DFT results

At the r²SCAN + T-matrix and Boltzmann transport level, a Ge(Si) center in silicon-I (charge-neutral) (remark: this method missed its lab check) shows a κ_lat(300 K) at a defect concentration of 1×10¹⁷ cm⁻³ of 165 W/m-K, a lattice component of the thermal conductivity at 300 K with 1 × 10¹⁸ defects per cm³ of 163 W/m-K, a phononic thermal conductivity at 300 K with 1 × 10¹⁹ defects per cubic centimetre of 149 W/m-K, a κ_latt(300 K) at a defect concentration of 1×10²⁰ cm⁻³ of 102 W/m-K and a κ_L at 300 K with 1 × 10²¹ defects/cm³ of 44.0 W/m-K.

According to PBEsol on rescaled r²SCAN geometries (VASP), In-site Y at the (111) ISF in indium antimonide (InSb) (No. 216) (q = 0, with respect to the same defect in the bulk) (remark: not checked against measurements) has a site energy at 0.5 Å from the fault center toward the cation face (hexagonal stacking) of -0.118 eV and a relative defect energy ΔE at a hexagonal (h) site 3.3 Å from the fault mid-plane towards the anion-polar face of -0.075 eV.

According to DFT (r2SCAN), a neutral V(Rh) center in rhodium (Rh) (No. 225) (remark: not checked against measurements) has a defect formation energy, ΔE_f of 1.84 eV.

At the DFT-PBEsol level, gadolinium-doped Hf0.5Zr0.5O2, monoclinic P21/c polymorph, 6.25% cation-site substitution, 1.56% of O sites vacant as compensation (in-plane lattice fixed to the polar phase's (111) plane at +3% biaxial strain, most stable orientation of this phase, one Hf15Zr15Gd2O63 special quasirandom structure) (remark: not checked against measurements) shows a shortest cell edge in the pseudocubic setting of 5.004 Å, an intermediate pseudocubic lattice constant of 5.164 Å and a largest pseudocubic lattice parameter of 5.346 Å.

At the DFT (LDA) level, Ge-doped tetragonal Hf0.25Zr0.75O2 (P42/nmc) with 6.25% of the cation sites substituted (zero external stress, random alloy modelled by one Zr23Hf7Ge2O64 SQS) (remark: not checked against measurements; the cell is held, and may deform if free) shows a one third of the trace of the optical dielectric tensor of 5.44.

At the PBEsol + non-self-consistent spin-orbit coupling on rescaled r²SCAN geometries level, a free-standing (110) slab, 0.64 nm thick, of AlIr (No. 221) (d = 3 ML, current parallel to [1-10], T = 300 K) (remark: not checked against measurements) shows a ballistic conductance per unit width G/W of 5.12 G₀/nm, a ballistic conductance per unit area of 0.625 ×10¹⁵ S/m², a ballistic conductance per area normalized to the bulk value of 2.04 and a bulk-normalized conductivity (CRTA, same τ as bulk) of 1.68.

According to ωB97X-D3(BJ), the insertion reaction MoO2I2 + SiH2 → MoO2(SiH2I)I in the gas phase (remark: a species has a lower, rearranged form; the bond is only partly broken in the product) has a Hirshfeld charge on Mo in the product of 0.64 e and a Hirshfeld charge on Si in the product of 0.20 e.

At the r²SCAN-D4/SMD//B3LYP-D4 level, the aqueous cleavage of the Si-N bond of Si(NHSiH3)(OH)2-NHSiH3 (a cluster model of silicon nitride) by H3PO4 (3 further explicit waters, etchant at 1 mol/L, associative path) (remark: this method missed its lab check; ωB97M-V's Si-N barriers are far below those from measured etch rates) shows a ΔG‡ at 25 °C (maximum rise in G from the reactants or any prior minimum) of 36.3 kJ/mol and a log10(k_Eyring/s⁻¹) per bond at 25 °C with 1 mol/L etchant of 6.4.

According to scalar-relativistic Hartree-Fock, an isolated Zr⁰–Mo⁰ atom pair (ΔE = E_pair − ΣE_atom, lowest electronic state identified) (remark: not checked against measurements) has an interaction energy ΔE_int at 1.3 Å of 45.62 eV, an interaction energy ΔE_int at 1.4 Å of 28.57 eV, an interaction energy ΔE_int at 1.5 Å of 18.08 eV, an interaction energy ΔE_int at 1.6 Å of 11.37 eV, an interaction energy ΔE_int at 1.8 Å of 4.968 eV and an interaction energy ΔE_int at 2 Å of 2.753 eV.

At the scalar-relativistic ωB97M-V level, an isolated Sc⁰–Tc⁰ atom pair (ΔE = E_pair − ΣE_atom, lowest electronic state identified) (remark: not checked against measurements) shows an interaction energy ΔE_int at 0.6 Å of 890.1 eV, an interaction energy ΔE_int at 0.7 Å of 523.4 eV, an interaction energy ΔE_int at 0.8 Å of 301.1 eV, an interaction energy ΔE_int at 0.9 Å of 175.4 eV, an interaction energy ΔE_int at 1 Å of 104.2 eV and an interaction energy ΔE_int at 1.1 Å of 62.26 eV.

At the r²SCAN+rVV10 level, 1T-TiS2 monolayer, free-standing, with one top-side S point vacancy and one Ta atom (transition state for permeation through the layer) shows an atom height above the monolayer mid-plane of -1.29 Å, a Ta Bader charge of 1.35 e, a local magnetic moment on the Ta atom from Hirshfeld partitioning of 0.01 μB, a N↑ − N↓ of 3 μB, a r_min(Ta–S) of 2.24 Å and a r_min(Ta–Ti) of 2.67 Å.

According to ωB97M-V//r²SCAN+rVV10, the reaction O-H* + O-Hf(NEtMe)3* → (O)2Hf(NEtMe)2* + HNEtMe (later ligand exchange; following O-H* + Hf(NEtMe)4 → O-Hf(NEtMe)3* + HNEtMe; the grafted Hf is bonded to two O and one OH of the surface) on hydroxylated monoclinic HfO2(001) surface with a bridging OH density of 7.6 nm⁻² (1.06 nm² surface cell) (remark: r2SCAN+rVV10 missed its lab check on barriers) has an energy barrier of 0.61 eV, a ΔE‡_rev (adsorbed products) of 1.31 eV and an energetic span of the reaction path, desorption included (largest rise from any state to a later one) of 1.42 eV.

At the RPBE level, Cu solute at the (10-13)[1-210] symmetrical tilt grain boundary in hcp Ru (one segregated atom for every 0.67 nm² of boundary) (remark: only its sign in r2SCAN was checked against measurements) shows a Rice-Wang change in work of separation per solute atom, solute at its most stable site on either fracture surface (negative if embrittling) of -0.76 eV.

According to ωB97M-V/SMD//B3LYP-D4, Y-O bond breaking by OH⁻(aq) in Y2O3 modeled as an Y(OH)F(H2O)-OY(OH)2(H2O) cluster (hydrolysis in 1 M etchant with 3 extra explicit solvent waters) (remark: this method missed its lab check; the change with temperature is unreliable; the metal has fewer neighbors than in many solids, so may react far more easily than its film; the metal may hold too few waters; ωB97M-V's barriers on metals are below measured ones; forms with a further bridge, which can be much lower, were left out) has a ΔG‡ at 80 °C (maximum rise in G from the reactants or any prior minimum) of 43.1 kJ/mol and a log10(k_Eyring/s⁻¹) per bond at 80 °C with 1 mol/L etchant of 6.5.

According to ωB97M-V/SMD//B3LYP-D4, aqueous Si-N scission of Si(NH2)3-NH2 (SiN cluster model) by 2 HF (associative mechanism, 3 additional explicit waters, preformed etchant complex at 1 mol/L) (remark: this method missed its lab check) has an electronic energy change on forming the reactant complex from the isolated reactants of -81.4 kJ/mol, a ΔE‡_el (separated reactants → TS1, Si-F bond formation) of -68.3 kJ/mol, an electronic energy of formation of the first intermediate (adduct) from the isolated reactants of -123.3 kJ/mol, an electronic energy of the transition state involving 2 hydrogen transfers (TS2) referenced to the infinitely separated reactants of -114.6 kJ/mol, a relative electronic energy of the second intermediate (adduct, separated reactants set to zero) of -167.2 kJ/mol and an E_elec(TS3, Si–N cleavage) − ΣE_elec(isolated reactants) of -109.4 kJ/mol.

At the transition-state theory with Eckart tunneling on PW6B95-D3(BJ)//ωB97X-D3(BJ) level, the gas-phase reaction SiCl(CH3)3 + cyclo[OSiH2OSiH2OSiH2] → Si(CH3)3(OSiH2OSiH2OSiH2Cl) (second reactant: a molecular model of a siloxane ring of three Si; surface modeled: silica) (remark: not checked against measurements; part of the path wasn't followed, so the barrier may be higher) shows a common logarithm of the high-pressure limiting rate coefficient in cm³ molecule⁻¹ s⁻¹ at 100 °C of -34.8, a common logarithm of the high-pressure limiting rate coefficient in cm³ molecule⁻¹ s⁻¹ at 200 °C of -30.7, a common logarithm of the high-pressure limiting rate coefficient in cm³ molecule⁻¹ s⁻¹ at 300 °C of -27.9 and a common logarithm of the high-pressure limiting rate coefficient in cm³ molecule⁻¹ s⁻¹ at 400 °C of -26.0.

At the r²SCAN with HSE06 band edges + a hydrogenic model with r²SCAN's band mass level, B substituting for Zn in zincite (zinc monoxide) (best-case growth conditions for incorporation, μ_B = -1.73 eV and μ_Zn = 0 eV with the elemental standard states as zero) (remark: not checked against measurements) shows a ΔE_f(q = 0) with the Fermi energy at the VBM of 1.03 eV.

At the DFT (LDA) level, P21/c-phase HfO2 doped with vanadium (12.5% of cation sites), charge-balanced by cation vacancies (3.12% of cation sites) (zero external stress, random alloy modelled by one Hf27V4O64 SQS) shows an average clamped static dielectric constant of 19.7, a smallest principal static relative permittivity, strain-clamped of 16.2, an intermediate principal static κ at fixed strain of 20.8 and a maximum principal value of the clamped static dielectric tensor (constant strain) of 22.1.

According to r²SCAN + T-matrix and Boltzmann transport, a Cl(i) center in 2H-aluminum nitride (q = +1, defect density 1×10²⁰ cm⁻³, without phonon-carrier scattering, orientational average) (remark: this method missed its lab check on dopants that give free carriers; the defect's scattering is probably a little low) has a lattice thermal conductivity (T = 300 K, boundary mean free path Λ_b = 20 nm) of 26.3 W/m-K, a lattice thermal conductivity (T = 300 K, boundary mean free path Λ_b = 100 nm) of 50.7 W/m-K and a lattice thermal conductivity (T = 300 K, boundary mean free path Λ_b = 1000 nm) of 82.2 W/m-K.

At the DFT (r2SCAN) level, an extra Zn atom in amorphous silicon oxycarbide with 9% C and no H (charge 0, mean over cells' lowest sites) (remark: the glass is a bond-switching model) shows a Zn Bader charge of 0.64 e and a N↑ − N↓ of 0 μB.

According to RPBE on rescaled rev-vdW-DF2 geometries, the Si-terminated C54 TiSi2(111) slab with S substituted at one Si site 0.6 Å below the surface (unit cell with a < b < c) (remark: the same calculation in rev-vdW-DF2 missed its lab check on pure metals; the clean surface is partly reconstructed) has a substitution energy of S for Si (S referenced to gas-phase H2S minus H2, Si to solid Si) of -0.73 eV and an energy of segregation from the corresponding site 4.4 Å deep to this site (negative if favorable) of -1.32 eV.

According to ωB97M-V//ωB97X-D3(BJ), dissociative electron attachment to gas-phase SiH2(OSiH3) forming SiH3O⁻ and SiH2 (remark: not checked against measurements) has a 0 K thermochemical threshold energy of 1.15 eV.

According to rev-vdW-DF2//r²SCAN+rVV10, MeCN adsorbed on hydroxylated α-Al2O3(0001), with 15.3 bridging OH per nm² (non-dissociative adsorption, θ = 0.73 nm⁻²) (remark: not checked against measurements) has an E_slab+ads − E_slab − E_ads,free of -0.46 eV.

According to hybrid DFT (HSE06), a W(Li) center in ferroelectric lithium tantalate (No. 161) (remark: an unsure finite-size correction) has a FWHM at 300 K of the luminescence from hole capture by a centre of charge +4 of 0.77 eV.

According to ωB97X-D3(BJ), the gas-phase oxidative addition Ir(acac) + H2O → IrH(acac)(OH) (acac: acetylacetonate) has an activation entropy at 298 K and 1 bar relative to the separated reactants on the singlet surface of -143.3 J/(mol K) and a zero-point energy correction to the activation enthalpy from separated reactants (singlet pathway) of -2.2 kJ/mol.

At the ωB97M-V//ωB97X-D3(BJ) level, the gas-phase dissociation SnCl2(NH3)⁻ (in loosely held pieces) → SnCl(NH3)⁻ (as loosely held pieces) + Cl (remark: not checked against measurements) shows a D(0 K) of 4.24 eV.

According to r²SCAN+rVV10, Fe(acac)3 adsorbed on α-cristobalite SiO2(101) with 4.9 single silanols per nm² (non-dissociative adsorption, θ = 0.61 nm⁻²) has a net QTAIM charge of the adsorbate of 0.08 e, a vacuum energy level shift on adsorption of -0.85 eV and an absolute value of the Hirshfeld magnetic moment on the adsorbate of 5.01 μB.

According to PBE0-D3(BJ)/SMD//B3LYP-D4 with no outer waters and a literature proton hydration energy, the aqueous half-reaction [Ce(OH)(H2O)7]³⁺ + e⁻ ⇌ [Ce(OH)(H2O)7]²⁺ (remark: the same calculation in ωB97M-V/SMD missed its lab check; the method's mean absolute error on like measurements is 0.38 V) has a standard reduction potential vs. SHE of 1.68 V.

At the B2GP-PLYP-D3(BJ)//ωB97X-D3(BJ) level, dissociative electron capture by gaseous CFBr2I to give CFBr2 + I⁻ (remark: not checked against measurements) shows a 0 K thermochemical threshold energy of -1.07 eV.

At the DFT (r2SCAN) level, N on O's site next to a vacancy of In in InGaZnO4 (P2/m) (Ga and Zn ordered in rows, charge +2, on the In site with 6 O at 2.15 to 2.21 Å and the O site with 1 Ga at 1.94 Å and 3 In at 2.21 to 2.23 Å) (remark: such values missed their lab check) shows an initial-state ΔE_B(O 1s), defective minus perfect crystal, for a single atom 3.3 Å from the defect centre (lower signed value of 2 site types there) of 0.86 eV, an initial-state ΔE_B(O 1s) w.r.t. perfect crystal (one atom at r = 3.3 Å from defect center, higher-valued of 2 site types at this r) of 1.09 eV, an initial-state O 1s core-level shift ΔE_B with respect to the perfect crystal for the atom at 3.4 Å from the defect centre of -0.39 eV, an initial-state O 1s core-level shift ΔE_B with respect to the perfect crystal for the atom at 3.8 Å from the defect centre of 0.69 eV and an initial-state O 1s core-level shift ΔE_B with respect to the perfect crystal for the atom at 4.8 Å from the defect centre of 1.38 eV.

According to DFT (r2SCAN), the Σ53 (6-41)[11-2] symmetric tilt grain boundary in bcc Ta (remark: may depend on the cell's size) has a closest Ta-Ta approach of 2.59 Å.

At the HSE06-D3//r²SCAN+rVV10 level, AlMe3 adsorbed on 4H-SiC(0001), with one H on each top Si atom (non-dissociative adsorption, θ = 1.02 nm⁻²) (remark: not checked against measurements) shows an adsorption energy relative to ½ Al2Me6 of 0.00 eV.